DFT results

| Crystal | System | Method | Remark | Result |
|---|---|---|---|---|
| amorphous oxide of Ga and Zn in the atomic ratio 5:1 | Ga atom (bonded to 4 O; 3.57 Å from the defect) at an O vacancy (charge +2; the missing O was bonded to 3 Ga; nearest metals Ga at 1.8 Å, Ga at 1.9 Å, Ga at 2.6 Å, Ga at 3.2 Å and Ga at 3.3 Å) | HSE06 on r²SCAN geometries | such values missed their lab check; a learned potential made the glass; includes a lasting rearrangement of the glass | C_Q (e²qQ/h) of ⁷¹Ga 19.1 MHz |
| amorphous In-Ga oxide (In:Ga = 1:5) | Ga atom (bonded to 4 O; to 5 O without the defect; 3.80 Å from the defect) at an O vacancy holding one H (charge +1; as H on metal; the missing O was bonded to 1 In and 2 Ga; nearest metals Ga at 1.8 Å, In at 2.3 Å, Ga at 3.0 Å, Ga at 3.6 Å and Ga at 3.7 Å) | DFT (r2SCAN) | such values missed their lab check; a learned potential made the glass; includes a lasting rearrangement of the glass | C_Q (e²qQ/h) of ⁷¹Ga -15.1 MHz; asymmetry η$_{Q}$ of the quadrupole coupling tensor 0.62 |
| amorphous Ga$_{2}$O$_{3}$ | Ga atom (bonded to 4 O at 1.83 to 1.91 Å) (the lower in coupling of 2 such), defect-free, quenched sample 5 | DFT (r2SCAN) | such values missed their lab check; a learned potential made the glass | C_Q (e²qQ/h) of ⁷¹Ga -28.0 MHz; asymmetry η$_{Q}$ of the quadrupole coupling tensor 0.18 |
| amorphous oxide of Ga and Zn in the atomic ratio 2:1 | Ga atom (bonded to 5 O; to 4 O without the defect; 2.65 Å from the defect) at interstitial H (charge -1; as a hydroxyl; nearest metals Ga at 2.4 Å, Ga at 2.4 Å, Ga at 2.6 Å, Ga at 2.9 Å and Ga at 3.0 Å) | DFT (r2SCAN) | such values missed their lab check; a learned potential made the glass; metals trap two of the electrons; includes a lasting rearrangement of the glass; the sign means little, as η is near 1 | C_Q (e²qQ/h) of ⁷¹Ga -5.5 MHz; asymmetry η$_{Q}$ of the quadrupole coupling tensor 0.93 |
| amorphous oxide of In and Ga in the atomic ratio 1:1 | Ga atom (bonded to 4 O at 1.85 to 1.89 Å), defect-free, quenched sample 7 | HSE06 on r²SCAN geometries | such values missed their lab check; a learned potential made the glass | C_Q (e²qQ/h) of ⁷¹Ga -10.9 MHz |
| amorphous oxide of In and Ga in the atomic ratio 1:2 | Ga atom (bonded to 5 O; to 6 O without the defect; 3.60 Å from the defect) at interstitial H (charge -1; as H on metal; nearest metals In at 1.7 Å, In at 2.3 Å, Ga at 3.0 Å, In at 3.1 Å and Ga at 3.1 Å) | LAK on r²SCAN geometries | such values missed their lab check; a learned potential made the glass; usually not the lowest form at this charge | C_Q (e²qQ/h) of ⁷¹Ga 15.5 MHz |
| amorphous oxide of Ga and Zn in the atomic ratio 1:1 | Ga atom (bonded to 4 O; 3.42 Å from the defect) at an O vacancy holding one H (charge -1; as H on metal; the missing O was bonded to 1 Ga and 2 Zn; nearest metals Zn at 1.5 Å, Zn at 2.1 Å, Ga at 2.7 Å, Ga at 2.9 Å and Ga at 3.4 Å) | LAK on r²SCAN geometries | such values missed their lab check; a learned potential made the glass; metals trap two of the electrons | C_Q (e²qQ/h) of ⁷¹Ga 9.0 MHz |
| amorphous oxide with a metal composition of In:Ga:Zn = 5:1:6 | Ga atom (bonded to 4 O; 3.72 Å from the defect) at an O vacancy holding two H (charge 0; as two H on metals; the missing O was bonded to 4 Zn; nearest metals Zn at 1.9 Å, Zn at 1.9 Å, Zn at 1.9 Å, Zn at 2.2 Å and Ga at 3.5 Å) | HSE06 on r²SCAN geometries | such values missed their lab check; a learned potential made the glass | C_Q (e²qQ/h) of ⁷¹Ga -7.5 MHz |
| amorphous In-Ga oxide (In:Ga = 2:1) | Ga atom (bonded to 4 O at 1.82 to 1.86 Å), defect-free, quenched sample 8 | DFT (r2SCAN) | such values missed their lab check; a learned potential made the glass | C_Q (e²qQ/h) of ⁷¹Ga 16.1 MHz; asymmetry η$_{Q}$ of the quadrupole coupling tensor 0.27 |
| amorphous oxide with a metal composition of In:Ga:Zn = 2:3:1 | Ga atom (bonded to 4 O; 2.79 Å from the defect) at interstitial H (charge -1; as a hydroxyl; nearest metals Ga at 2.4 Å, Ga at 2.8 Å, Zn at 2.8 Å, In at 2.9 Å and In at 3.1 Å) | LAK on r²SCAN geometries | such values missed their lab check; a learned potential made the glass; it may ionize in a larger cell; metals trap two of the electrons, and in HSE06 such forms are almost never as stable as charge +1; includes a lasting rearrangement of the glass; the sign means little, as η is near 1 | C_Q (e²qQ/h) of ⁷¹Ga 16.6 MHz |
| amorphous oxide of In and Ga in the atomic ratio 3:1 | Ga atom (neighbours O at 1.81, 1.87 and 1.87 Å; H at 1.56 Å; nearest metal Ga at 3.04 Å; 1.56 Å from the defect) at an O vacancy holding one H (charge -1; as H on metal; the missing O was bonded to 2 In and 2 Ga; nearest metals Ga at 1.8 Å, In at 2.3 Å, In at 2.6 Å, Ga at 3.4 Å and Ga at 3.5 Å) | LAK on r²SCAN geometries | such values missed their lab check; a learned potential made the glass; the structure isn't a minimum in HSE06; it may ionize in a larger cell; metals trap two of the electrons, and in HSE06 such forms are almost never as stable as charge +1; includes a lasting rearrangement of the glass | C_Q (e²qQ/h) of ⁷¹Ga 20.0 MHz; asymmetry η$_{Q}$ of the quadrupole coupling tensor 0.69 |
| amorphous oxide with a metal composition of In:Ga:Zn = 1:4:1 | Ga atom (bonded to 4 O at 1.82 to 1.89 Å), defect-free, quenched sample 8 | DFT (r2SCAN) | such values missed their lab check; a learned potential made the glass | C_Q (e²qQ/h) of ⁷¹Ga 20.3 MHz; asymmetry η$_{Q}$ of the quadrupole coupling tensor 0.28 |
| amorphous oxide with a metal composition of In:Ga:Zn = 10:1:1 | Ga atom (neighbours O at 1.83, 1.85 and 1.87 Å; H at 1.63 Å; nearest metal Ga at 2.98 Å; 1.63 Å from the defect) at an O vacancy holding one H (charge +1; as H on metal; the missing O was bonded to 2 Ga and 1 Zn; nearest metals Ga at 1.8 Å, Zn at 1.9 Å, Ga at 2.8 Å, Ga at 3.2 Å and In at 3.5 Å) | DFT (r2SCAN) | such values missed their lab check; a learned potential made the glass | C_Q (e²qQ/h) of ⁷¹Ga -6.7 MHz; asymmetry η$_{Q}$ of the quadrupole coupling tensor 0.11 |
| amorphous oxide with a metal composition of In:Ga:Zn = 1:3:2 | Ga atom (bonded to 4 O; 3.61 Å from the defect) at an O vacancy (charge 0; the missing O was bonded to 1 In, 1 Ga and 2 Zn; nearest metals In at 1.5 Å, Zn at 1.8 Å, Ga at 2.0 Å, Zn at 2.5 Å and Ga at 3.6 Å) | LAK on r²SCAN geometries | such values missed their lab check; a learned potential made the glass | C_Q (e²qQ/h) of ⁷¹Ga -15.1 MHz |
| amorphous In-Ga-Zn oxide (In:Ga:Zn = 1:1:2) | Ga atom (bonded to 4 O; 3.83 Å from the defect) at an O vacancy (charge 0; the missing O was bonded to 1 In and 2 Zn; nearest metals Zn at 1.6 Å, Zn at 1.6 Å, In at 2.1 Å, Zn at 2.8 Å and In at 3.0 Å) | DFT (r2SCAN) | such values missed their lab check; a learned potential made the glass | C_Q (e²qQ/h) of ⁷¹Ga -18.8 MHz; asymmetry η$_{Q}$ of the quadrupole coupling tensor 0.82 |
| amorphous oxide with a metal composition of In:Ga:Zn = 1:3:6 | Ga atom (bonded to 4 O; 3.90 Å from the defect) at an O vacancy (charge 0; the missing O was bonded to 1 Ga and 3 Zn; nearest metals Zn at 1.5 Å, Ga at 2.2 Å, Zn at 2.4 Å, Zn at 2.6 Å and Ga at 3.1 Å) | DFT (r2SCAN) | such values missed their lab check; a learned potential made the glass; it may ionize in a larger cell | C_Q (e²qQ/h) of ⁷¹Ga 11.5 MHz; asymmetry η$_{Q}$ of the quadrupole coupling tensor 0.51 |